Computed values

indium selenide bromide (InSeBr) [No. 160] by r²SCAN+rVV10 -> ΔE_f -0.83 eV atom⁻¹
lead(II) arsenate (Pb₃(AsO₄)₂) [No. 166] by r²SCAN+rVV10 -> ΔE_f -1.48 eV atom⁻¹ [experiment: Pb3(AsO4)2 (P21/c): formation enthalpy -1780.2 kJ/mol (298 K)]
Bi₂CdO₆Tc [No. 146] by vdW-DF3-opt2 -> ΔE_f -1.35 eV atom⁻¹
marcasite-type ruthenium diphosphide [No. 58] by r²SCAN -> ΔE_f -0.69 eV atom⁻¹
AuH₂Ra [No. 140] by r²SCAN+rVV10 -> ΔE_f -0.42 eV atom⁻¹
GeLiMgPt [No. 216] by r²SCAN -> ΔE_f -0.65 eV atom⁻¹
TiTaCu3As4 [P-43m] by r²SCAN -> ΔE_f -0.17 eV atom⁻¹
cubic perovskite cesium calcium bromide [No. 221] by r²SCAN+D3 -> ΔE_f -2.27 eV atom⁻¹
Li2PtN2 [P-3m1] by r²SCAN+rVV10 -> ΔE_f -0.15 eV atom⁻¹
Ba₃Hf₂O₉Sb [No. 156] by r²SCAN -> ΔE_f -3.16 eV atom⁻¹
BiCaO₃ [No. 146] by r²SCAN+rVV10 -> ΔE_f -2.06 eV atom⁻¹
Cu₂HgSe₄Si [No. 121] by r²SCAN -> ΔE_f -0.35 eV atom⁻¹
As₄LiPa₇S₁₂ [No. 1] by r²SCAN -> ΔE_f -1.55 eV atom⁻¹
O₉SeThV₂ [No. 57] by r²SCAN -> ΔE_f -2.53 eV atom⁻¹
Cl₂NPTi₂ [No. 164] by optB86b-vdW -> ΔE_f -1.57 eV atom⁻¹
BaGaHSn [No. 156] by r²SCAN+rVV10 -> ΔE_f -0.61 eV atom⁻¹
Ga₂Na [No. 191] by GGA-PBE -> ΔE_f -0.12 eV atom⁻¹
SrO2 [Pnma] by r²SCAN+rVV10 -> ΔE_f -2.14 eV atom⁻¹ [experiment: SrO2 (I4/mmm): formation enthalpy -156.4 kcal/mol, or -2.261 eV/atom (single crystal, 298 K)]
AsCdIn₄Rb₂ [No. 99] by r²SCAN+rVV10 -> ΔE_f -0.31 eV atom⁻¹
CaMg₅P₄ [No. 164] by HSE -> ΔE_f -0.91 eV atom⁻¹
AsGa₂S₂ [No. 164] by r²SCAN+rVV10 -> ΔE_f -0.62 eV atom⁻¹
Li4WO5 [Cc] by r²SCAN+U -> ΔE_f -2.36 eV atom⁻¹
bismuth phosphide (BiP) [No. 186] by r²SCAN -> ΔE_f 0.13 eV atom⁻¹
AlNbV2O9 [C2/m] by r²SCAN -> ΔE_f -2.70 eV atom⁻¹
F₆HfZn [No. 84] by r²SCAN -> ΔE_f -3.48 eV atom⁻¹
H₃Li₅ [No. 164] by rev-vdW-DF2 -> ΔE_f -0.30 eV atom⁻¹
MgCd4Se5 [I-4] by r²SCAN+rVV10 -> ΔE_f -0.87 eV atom⁻¹
AgS [No. 194] by r²SCAN -> ΔE_f -0.06 eV atom⁻¹
BeSiZr [No. 194] by r²SCAN+rVV10 -> ΔE_f -0.80 eV atom⁻¹
lithium hydroxide (LiOH) [No. 129] by r²SCAN+rVV10 -> ΔE_f -1.66 eV atom⁻¹ [experiment: formation enthalpy -484.93 kJ/mol, or -1.6753 eV/atom (298.15 K)]
tantalum carbosulfide (Ta₂CS₂) [No. 194] by r²SCAN+rVV10 -> ΔE_f -0.83 eV atom⁻¹
O₆ReV [No. 1] by r²SCAN -> ΔE_f -1.97 eV atom⁻¹